| compound | symmetry | case | functional | result |
|---|---|---|---|---|
| Co2PtNiCu4 | P3m1 | - | DFT (PBEsol) | formation energy 0.1 eV/atom |
| HfPbSc2O6 | R3, No. 146 | Mg-on-Sc substitution (site 2 of 2), 1/8 substitution | r2SCAN meta-GGA | lattice constant a 5.532 Å; lattice constant c 14.61 Å; mean distance from the doped site to its 6 nearest neighbours 2.158 Å; change in volume per atom -0.857 % |